Calculated properties

compound; symmetry; method; result
Zr3ZnS; Cmcm; DFT (r2SCAN); "electric field gradient (EFG) V_zz at zinc nuclei -2.04 ×10²¹ V/m²; η of the EFG at Zn 0.85; modulus of the zinc nuclear quadrupole coupling e²Qq/h 6.01 MHz; frequency of the uppermost Zn NQR line 1.63 MHz; electric field gradient (EFG) V_zz at sulfur nuclei -1.58 ×10²¹ V/m²; η of the EFG at S 0.30"
tetragonal LaRh2Al2; P4/nmm; DFT (r2SCAN); "electric field gradient (EFG) V_zz at lanthanum nuclei -0.59 ×10²¹ V/m²; η of the EFG at La 0.00; modulus of the lanthanum nuclear quadrupole coupling e²Qq/h 2.92 MHz; frequency of the uppermost La NQR line 0.625 MHz"
monoclinic Na3CeSn2Se6; C2/m; r2SCAN+rVV10; "electric field gradient (EFG) V_zz at tin nuclei -0.09 ×10²¹ V/m²; η of the EFG at Sn 0.37"
monoclinic HfZr4N; C2/c; DFT (r2SCAN); "electric field gradient (EFG) V_zz at hafnium nuclei 9.98 ×10²¹ V/m²; η of the EFG at Hf 0.06; modulus of the hafnium nuclear quadrupole coupling e²Qq/h 813 MHz; frequency of the uppermost Hf NQR line 174 MHz; electric field gradient (EFG) V_zz at nitrogen nuclei -0.37 ×10²¹ V/m²; η of the EFG at N 0.57"